Calculations on a tin substitutional on aluminum (Sn_Al) in ordered Sc0.125Al0.875N (space group Cm) (alloy with ordered site occupancy, 2a crystallographic site with 4 adjacent nitrogen atoms, 1.91 Å away on average) with r2SCAN with HSE06 band edges (remark: a charge may not be stable; the host's gap may be too narrow; this method missed its lab check) yield a (0/+1) level relative to the valence band maximum of 4.16 eV, a (0/+1) level's depth below the conduction band minimum of 1.19 eV, a (-1/0) level relative to the valence band maximum of 4.21 eV, a (-1/0) level's depth below the conduction band minimum of 1.13 eV, a (-2/-1) level relative to the valence band maximum of 5.20 eV and a (-2/-1) level's depth below the conduction band minimum of 0.14 eV.
Calculations on As on Al's site in InAl7N8 (space group Cm) (an ordered alloy, on the 2a site with 4 N neighbours at a mean 1.91 Å) with G0W0 from r2SCAN + r2SCAN relaxation energies (remark: a charge may not be stable; the host's gap may be too narrow; not converged with the cell's size; not checked against measurements) yield a (-1/0) level relative to the valence band maximum of 4.51 eV and a (-2/-1) level relative to the valence band maximum of 4.55 eV.
With G0W0 from r2SCAN + r2SCAN+rVV10 relaxation energies, we obtain for a rhenium substitutional on zinc (Re_Zn) in ZnTe (space group F-43m) (remark: spin-orbit coupling matters here, and is left out; less sure for a partly filled d or f shell; not converged with the cell's size; not checked against measurements) a (0/+1) level relative to the valence band maximum of 1.41 eV.
Calculations on a carbon substitutional on gallium (C_Ga) in β-Ga2O3 (space group C2/m) (4i Wyckoff site, 4 O neighbours, mean distance 1.85 Å) with r2SCAN with HSE06 band edges + a hydrogenic model with r2SCAN's band mass (remark: the host's gap may be too narrow; this method missed its lab check) yield a (0/+1) level relative to the valence band maximum of 4.17 eV and a (0/+1) level's depth below the conduction band minimum of 0.03 eV.